Q: What does r²SCAN+rVV10 give for the reaction O-Al(iBu)2* + H2O → O-Al(iBu)(OH)* + isobutane (co-reactant's ligand exchange; following O-H* + Al(iBu)3 → O-Al(iBu)2* + isobutane; the grafted Al is bonded to one O and one OH of the surface) on α-cristobalite SiO2(101) at a hydroxyl coverage of 4.9 nm⁻² (one OH per silanol Si) (1.63 nm² cell)?
A: The saddle-point distance R(Al···O) of the bond formed in the reaction is 1.83 angstrom, the saddle-point distance R(H···O) of the bond formed in the reaction is 1.42 angstrom, the saddle-point distance R(H···C) of the bond formed in the reaction is 1.41 angstrom, the transition-state O-H bond length, shorter of the two bonds broken is 1.05 angstrom, the transition-state O-H bond length, longer of the two bonds broken is 1.25 angstrom and the saddle-point distance R(Al···C) of the bond broken in the reaction is 2.10 angstrom.